According to HISS, Sm3S4 (I-43d) (on the lattice of La3S4) has a net magnetization of 2.29 μB/atom. At the LAK level, Sc4PdAg2Ga (R-3m) shows a mean density of states in a window of roughly ±0.2 eV centred on EF of 0.698 states/eV per atom. According to MACE-MPA-0 (machine-learned potential), MnGaB (Cmmm) has a G_VRH of 84.80 GPa, a Hill-averaged Young's modulus of 216.0 GPa, a Poisson's ratio from the Hill-averaged bulk and shear moduli of 0.274, a vL (polycrystal) of 6.330 km/s, an isotropic aggregate VS of 3.534 km/s and a Debye temperature derived from elastic moduli of 526.0 K. At the r2SCAN level, Ag2HgSiS3Te (Cm) shows a formation energy per atom of -0.34 eV atom⁻¹. At the rev-vdW-DF2 level, TiSnS2Se2 (P-3m1) shows a mean density of states in a window of roughly ±0.2 eV centred on EF of 0.146 states/eV per atom. At the GW (G0W0 from r2SCAN) level, PbZrO3 (Pbam) ((001) biaxial strain, ε = +2%) shows a calculated minimum direct band gap of 3.753 eV. At the HSE06 level, LiCuZnHfS4 (P222) shows an atomic volume of 20.7 Å³ per atom. According to r2SCAN, Pb4CdS4Te (I4/m) (+1% uniaxial strain along [100], other dimensions held) (remark: doubtful) has a hole eff. mass (directional harmonic avg.) of 0.428 mₑ.